Calculated properties

Q: What does r²SCAN give for InGa3Al4Sb8 (C2)?
A: The atomic volume is 30.0 Å^3/atom.

Q: What does optB88-vdW give for the (10-10) facet of Hf3Ti3Ge2Si (P-62m, #189) (12.1 Å film)?
A: The density of states N(E) averaged over approximately E_F ± 0.2 eV is 0.914 states/eV per atom.

Q: What does MVS give for the (1 1 1) facet of L12 YbIn3 (10.5 Å film) (remark: 4f levels left out)?
A: The calculated band gap is 0.00 eV.

Q: What does HSE06 give for a thin (010)-oriented layer of Ba2Ag2Sn (about 13 Å thick (on the ordered crystal's own axes), with Cu for the outermost Ag) (remark: doubtful: this k-mesh is coarse for a metal)?
A: The workfunction is 2.80 eV.

Q: What does r2SCAN+rVV10 give for the point defect Zn_Ga in YGaAl2N4 (Pm, #6) (1 in 4)?
A: The substitutional energy is 2.36 eV.

Task: estimate the WC result for YZr3 (P63/mmc, #194) (remark: doubtful: it includes the strain energy of another functional's geometry).
Answer: enthalpy of formation 0.06 eV per atom

Q: What does HSE06 give for the (11-20) facet of SnHgS2 (P-3m1, #164) (10.9 Å film)?
A: The calculated band gap is 0.00 eV.

Q: What does PBEsol give for the point defect v_Au^{0} (site 3 of 4) in Au9AgIn2 (P4/mmm, #123) (24-atom cell, from the pure elements)?
A: The defect formation energy is 0.40 eV.

Q: What does LDA give for the (1 0 0) facet of Mo2CoNi (I4/mmm, #139) (5.5 Å film)?
A: The density of states N(E) averaged over approximately E_F ± 0.2 eV is 1.266 states/eV per atom, the electron spin polarization in an energy window around E_F is -3.89 % and the largest atomic spin magnetic moment is 0.643 μ_B.

When undoped ZnS (8H, P63mc) is measured, the band gap is 3.83 eV.
Q: What does r²SCAN give for the point defect W_Zn (site 4 of 4) in 8H-zinc monosulfide (1 in 24)?
A: The calculated widest band gap in the vicinity of the Fermi level is 1.829 eV and the calculated electronic gap between occupied and empty levels is 0.362 eV.

Q: What does optB86b-vdW give for KIn2ClBr2 (I4/mmm) (remark: doubtful: it includes the strain energy of another functional's geometry)?
A: The enthalpy of formation is -1.27 eV per atom.

Q: What does HSE06 give for a (110) film of CoPt2Cu (about 8 Å thick, with Rh for the outermost Co)?
A: The density of states N(E) averaged over approximately E_F ± 0.2 eV is 0.403 states/eV per atom, the electron spin polarization in an energy window around E_F is -12.63 % and the largest atomic spin magnetic moment is 2.439 μ_B.

Q: What does PBEsol give for the (10-10) surface of RuRh2Ga3 (P-3m1) (11.0 Å film)?
A: The surface energy σ is 2.15 J/m2.

Task: estimate the PBEsol+SOC result for the point defect Bi_Ti in TiMnTe4 (P-3m1, #164) (1 in 4).
Answer: density of states N(E) averaged over approximately E_F ± 0.4 eV 0.627 states/eV per atom, cell spin magnetic moment 11.73 μ_B, largest atomic spin magnetic moment 3.231 μ_B and magnitude of the largest atomic orbital magnetic moment 0.080 μ_B

Task: estimate the LDA result for the point defect P_N (next to 1 Al and 3 Ga) in InGa5Al2N8 (P-4m2, #115) (1 in 16) (remark: doubtful: it includes the strain energy of another functional's geometry).
Answer: substitutional energy 2.52 eV

Task: estimate the N12 result for Ga4AlPSb4 (R3m, #160).
Answer: density of states N(E) averaged over approximately E_F ± 0.4 eV 0.051 states/eV per atom